- β-Si3N4(0001) substrate with reactive-site densities of 6.0 NH2/nm² and 6.0 NH/nm², reaction N-H* + Zr(NMe2)4 → N-Zr(NMe2)3* + HNMe2 (first ligand exchange), 1.50 nm² cell: transition-state theory on rev-vdW-DF2//r2SCAN+rVV10 (remark: r2SCAN+rVV10 missed its lab check on barriers) log k (base 10, s⁻¹) referenced to the adsorbed state, T = 100 °C 4.1, log k (base 10, s⁻¹) referenced to the adsorbed state, T = 200 °C 5.9, log k (base 10, s⁻¹) referenced to the adsorbed state, T = 300 °C 7.1, log k (base 10, s⁻¹) referenced to the adsorbed state, T = 400 °C 7.9
- bare C54-TiSi2(001), C atom (bonded to 3 H and Al, and to Ti of the surface; one of 3 alike) of intact adsorbed AlMe3, coverage 0.64 per nm²: PBEsol ΔSCF on r2SCAN+rVV10 geometries (remark: not checked against measurements; the thin slab distorts; the surface is metastable, as it has a lower form; a bond of the surface opens) C 1s core-electron binding energy shift (ΔCEBE) relative to C attached to 3 H and Al in an isolated Al(CH3)3 molecule, once the adsorbate-free surface's work function is added -1.54 eV
- atomic H adsorbed on Si-terminated tetragonal MoSi2(112) precovered with 1.6 N(CH3)2 per nm², 1.24 nm² cell: rev-vdW-DF2 q_Bader(ads) -0.63 e, adsorption-induced work function change 0.06 eV, top harmonic vibrational frequency of the adsorbed species 1975 cm-1
- am-InGaZnO4, In atom (bonded to 5 O and 1 H; to 6 O without the defect; 2.33 Å from the defect) at an O vacancy holding one H (charge -1; as H on metal; the missing O was bonded to 3 In and 1 Zn; nearest metals Zn at 1.6 Å, In at 1.9 Å, In at 2.4 Å, In at 2.4 Å and Ga at 3.5 Å): r²SCAN (remark: such values missed their lab check, which had only other elements; a learned potential made the glass; metals trap two of the electrons, and in HSE06 such forms are almost never as stable as charge +1) nuclear quadrupole interaction constant C_Q(¹¹⁵In) -184 MHz, EFG asymmetry parameter η 0.54
- amorphous In-Ga-Zn oxide (In:Ga:Zn = 4:2:3), O atom (bonded to 3 In and 1 Ga; to 2 In and 1 Ga without the defect; 3.56 Å from the defect) at an O vacancy (charge +2; the missing O was bonded to 2 In, 1 Ga and 1 Zn; nearest metals Zn at 2.0 Å, In at 2.2 Å, Ga at 2.3 Å, In at 2.6 Å and Zn at 3.1 Å): HSE06 on r2SCAN geometries (remark: such values missed their lab check; a learned potential made the glass) oxygen-17 quadrupolar coupling C_Q 2.35 MHz
- ZB AlN containing 16.7% magnesium and 16.7% titanium (cation basis), stress-free, one quasi-random Al32Mg8Ti8N48 cell: r2SCAN+rVV10 effective CN of N 3.9, mean bond length around N 1.918 Å
- the gas-phase dissociative ionization e⁻ + CoO → Co + O⁺ + 2 e⁻: ωB97M-V//ωB97X-D3(BJ) (remark: not checked against measurements; the double hybrid and the other functionals disagree) thermochemical reaction threshold ΔE(0 K) 17.85 eV
- isolated Br⁰–Lu⁰ atom pair, lowest electronic state found, head-on collision, by centre-of-mass energy: scalar-relativistic ωB97M-V (remark: not checked against measurements) minimum approach distance at an energy of 1 eV 1.874 Å, minimum approach distance at an energy of 3 eV 1.811 Å, minimum approach distance at an energy of 10 eV 1.663 Å, minimum approach distance at an energy of 30 eV 1.448 Å, minimum approach distance at an energy of 100 eV 1.162 Å, minimum approach distance at an energy of 300 eV 0.912 Å
- lacunar spinel GaTa4Se8, r2SCAN structure: LAK + Boltzmann transport with a constant relaxation time (remark: the same calculation in r2SCAN missed its lab check on Hall coefficients for a constant mean free path) weak-field ordinary Hall coefficient at 295 K -19.9 ×10⁻¹⁰ m³/C
- clean Cu(111) surface, reaction Hf(NMe2)4 → Hf(NMe2)3* + NMe2* (Hf(NMe2)4 = tetrakis(dimethylamido)hafnium) at a full inhibitor layer of acetylacetone (enol) (bound by Hacac → C5H7O2* + ½ H2; 2.7 per nm²), less one molecule per cell,, 1.48 nm² cell, gas at 10 Pa: transition-state theory on r2SCAN+rVV10 (remark: not checked against measurements; the inhibitors move aside, over an unknown barrier; the product can fall back, so it assumes a further step that takes 1 s; with estimated vibrations) log10 of the site-normalized net reaction rate in s⁻¹ at 150 °C, with competing channels neglected -16.2, log10 of the site-normalized net reaction rate in s⁻¹ at 250 °C, with competing channels neglected -16.7, log10 of the site-normalized net reaction rate in s⁻¹ at 350 °C, with competing channels neglected -16.9
- interstitial O in amorphous In-Ga-O with an In/Ga atomic ratio of 1/5, at a site where it rests at charge 0 as a peroxide ion, with O bonded to Ga at 1.88 Å, Ga at 1.96 Å, and O bonded to Ga at 1.87 Å: HSE (remark: a learned potential made the glass; not checked against measurements, and a related check on crystals missed; the RPA puts such levels lower in energy; one site in one model) (0/2-) CTL below the CBM 1.20 eV
- gas-phase dissociative ionization e⁻ + ZrMeF → ZrMe⁺ + F + 2 e⁻: r2SCAN-D4//ωB97X-D3(BJ) (remark: not checked against measurements; a ground state's spin is unsure) thermochemical reaction threshold ΔE(0 K) 12.95 eV
- P42/nmc tetragonal HfO2 containing 12.5% cerium on the metal sites, clamped to the polar phase's (111) plane at -2% biaxial strain, in its own lowest orientation, one quasi-random Hf28Ce4O64 cell: GGA-PBEsol (remark: not checked against measurements; the tetragonal cell is distorted, and is tetragonal only on average) smallest of the three pseudocubic lattice parameters 5.133 Å, intermediate pseudocubic lattice constant 5.141 Å, longest pseudocubic lattice constant 5.260 Å
- surface-bound SiCl4 on silicon-terminated Mo3Si(110): optB88-vdW//rev-vdW-DF2 (remark: the same calculation in rev-vdW-DF2 missed its lab check on binding energies) adsorption free energy in the harmonic approximation at 200 °C and 10 Pa 0.63 eV, adsorption free energy in the harmonic approximation at 300 °C and 10 Pa 0.86 eV, adsorption free energy in the harmonic approximation at 400 °C and 10 Pa 1.09 eV
- isolated In⁰–Sb⁰ atom pair, lowest electronic state found, spin-unrestricted: scalar-relativistic r2SCAN number of excess majority-spin electrons at a distance of 0.8 Å 2, number of excess majority-spin electrons at a distance of 1 Å 0.00, number of excess majority-spin electrons at a distance of 1.1 Å 0.00, number of excess majority-spin electrons at a distance of 1.2 Å 0.00, number of excess majority-spin electrons at a distance of 1.3 Å 0.00, number of excess majority-spin electrons at a distance of 1.4 Å 0.00
- GaN, Nb_Ga, net spin 0 μB at charge +2 and 1 μB at charge +1: DD-r2SCAN (remark: such values missed their lab check) emission FWHM at 0 K for hole capture in charge state +1 0.47 eV
- Mo_Zr defect 1.1 Å beneath the Si-terminated (021) surface of ZrSi2, axes c < a < b: RPBE on rescaled rev-vdW-DF2 geometries (remark: the same calculation in rev-vdW-DF2 missed its lab check on pure metals) Mo-for-Zr substitution energy vs. solid molybdenum and zirconium 1.21 eV, E_seg (vs. equivalent site 4.6 Å deep, negative when this site is preferred) -0.55 eV
- amorphous InGaZnO_x (In/Ga/Zn molar ratio 2/1/2), H atom (neighbours Zn at 1.60 Å (which has 3 O), In at 2.18 Å (5 O); nearest O at 2.60 and 2.85 Å) at an O vacancy holding one H (charge +1; as H on metal; the missing O was bonded to 2 In, 1 Ga and 1 Zn; nearest metals Zn at 1.9 Å, In at 2.2 Å, Ga at 2.4 Å, In at 2.6 Å and Zn at 3.1 Å): r²SCAN (remark: such values missed their lab check, which had only other elements; a learned potential made the glass) ²H quadrupolar coupling constant (C_Q) 0.065 MHz, EFG asymmetry parameter η 0.12
- Ge-Ge cleavage step of SiGe etching by aqueous HF (modeled with the Ge(GeH3)(SiH3)(OH)-GeH3 cluster), 3 further explicit waters, etchant at 1 mol/L, an alternative to the lowest path found, direct path with no adduct: LC-ωPBE-D3(BJ)/SMD//B3LYP-D4 (remark: this method missed its lab check; rough, as a constrained structure stands in for a saddle; ωB97M-V's barriers for Ge and SiGe are far above those from measured etch rates) Gibbs energy of activation at 25 °C taken as the largest increase from the reactants or any preceding minimum 155.8 kJ mol⁻¹
- SrCu2Ga in R-3m, r2SCAN structure: HSE06 + Boltzmann transport with a constant mean free path (remark: the same calculation in r2SCAN missed its lab check; the mean Hall coefficient's sign depends on the scattering that is assumed; so anisotropic that a polycrystal's value can lie far from the mean) ordinary Hall coefficient R_0 at 295 K in a weak field parallel to a (negative for electron-like carriers) -0.809 ×10⁻¹⁰ m³/C, weak-field ordinary Hall constant at 295 K for a c-axis field (positive if hole-like) 2.09 ×10⁻¹⁰ m³/C, direction-averaged ordinary low-field Hall coefficient R_H at 295 K (negative for electrons) 0.156 ×10⁻¹⁰ m³/C
- an isolated pair of neutral Te and Bi atoms, lowest electronic state found, relative to the separate atoms: scalar-relativistic Hartree-Fock (remark: not checked against measurements; lacks spin-orbit coupling, which matters here) two-body interaction energy at 1.2 Å separation 166.7 eV, two-body interaction energy at 1.3 Å separation 111.3 eV, two-body interaction energy at 1.4 Å separation 75.35 eV, two-body interaction energy at 1.5 Å separation 51.45 eV, two-body interaction energy at 1.6 Å separation 35.16 eV, two-body interaction energy at 1.8 Å separation 15.95 eV
- monoclinic (P21/c) HfO2 with Si on 6.25% of the cation sites, clamped to the polar phase's (001) plane at +1% biaxial strain, in its own lowest orientation, one quasi-random Hf30Si2O64 cell: DFT-LDA (remark: not checked against measurements; the polar phase is strongly distorted) energy relative to the polar orthorhombic Pca2_1 film -46.6 meV per formula unit
- second saddle point along the reaction path for Si–Ge bond rupture by HF in water-solvated Si(OH)3-GeH3 (cluster model for SiGe), 3 further explicit waters, etchant at 1 mol/L, associative path; at this point: Si-Ge breaks: ωB97M-V/SMD//B3LYP-D4 WBI(Si–Ge_leaving) 0.24, IAO atomic charge at the Si centre 1.92 e, q_IAO(leaving Ge) -0.35 e
- a free-standing (112) film of 8 cation layers cut from tetragonal (P42/nmc) ZrO2, indexed on a 3.6 × 3.6 × 5.2 Å cell, with 1 × (O replaced by NH) on each face per 37 Å² cell: r2SCAN+rVV10 (remark: not checked against measurements; it may have no barrier to the lower form; only metastable) bulk-referenced out-of-plane strain between cation planes 1 and 2 (labeled from the surface, two-face average) -14.4 %, bulk-referenced out-of-plane strain between cation planes 2 and 3 (labeled from the surface, two-face average) 7.6 %, bulk-referenced out-of-plane strain between cation planes 3 and 4 (labeled from the surface, two-face average) -1.9 %, bulk-referenced out-of-plane strain between cation planes 4 and 5 (labeled from the surface, two-face average) 0.4 %